DFT results

When tetragonal In2PAs (No. 115) is calculated with DFT (LDA) (remark: without LO-TO splitting), the maximum zone-center phonon frequency (no LO-TO splitting) is 305 1/cm.